{"formula": "La2 Ni1 Pt4 Sb3", "sg": "#115", "xc": "r2SCAN meta-GGA", "Ni-site μ_spin magnitude (incl. SOC) [μ_B]": 0.77, "net spin moment with SOC [μB per formula unit]": 0.73}
{"formula": "P5 Yb1", "sg": "#11", "xc": "r2SCAN meta-GGA", "Yb-site μ_spin magnitude (incl. SOC) [μ_B]": 0.35}
{"formula": "Rb2Ac2PaSe6", "sg": "C2/m", "xc": "r2SCAN+rVV10", "Pa-site μ_spin magnitude (incl. SOC) [μ_B]": 0.89, "net spin moment with SOC [μB per formula unit]": 0.93}
{"formula": "Cd1 F6 Fr2 Na1", "sg": "#225", "xc": "r2SCAN meta-GGA", "Cd-site μ_spin magnitude (incl. SOC) [μ_B]": 0.19, "net spin moment with SOC [μB per formula unit]": 0.99}
{"formula": "Ag2 Np1 Rb2 Te4", "sg": "#12", "xc": "r2SCAN+rVV10", "Np-site μ_spin magnitude (incl. SOC) [μ_B]": 3.18}
{"formula": "Np2 P2 U3", "sg": "#12", "xc": "r2SCAN meta-GGA", "Np-site μ_spin magnitude (incl. SOC) [μ_B]": 0.76}
{"formula": "Ga3Cm(BO3)4", "sg": "#155", "xc": "r2SCAN meta-GGA", "Cm spin moment magnitude (with SOC) [μ_B]": 6.29, "net spin moment with SOC [μB per formula unit]": 6.84}
{"formula": "Ba1 F8 K2 Np1", "sg": "#119", "xc": "r2SCAN+U", "Np-site μ_spin magnitude (incl. SOC) [μ_B]": 2.54, "net spin moment with SOC [μB per formula unit]": 2.88}
{"formula": "Cl9 Cu1 Pb2 Rb3", "sg": "#164", "xc": "r2SCAN+rVV10", "Cu-site μ_spin magnitude (incl. SOC) [μ_B]": 0.43}
{"formula": "Ca2 Na3 O6 W1", "sg": "#12", "xc": "r2SCAN+U", "W-site μ_spin magnitude (incl. SOC) [μ_B]": 0.42}
{"formula": "F5 Sn1 W1", "sg": "#15", "xc": "r2SCAN+U", "W-site μ_spin magnitude (incl. SOC) [μ_B]": 1.49}
{"formula": "CsRhUS3", "sg": "Cmcm", "xc": "r2SCAN+rVV10", "U-site μ_spin magnitude (incl. SOC) [μ_B]": 1.23}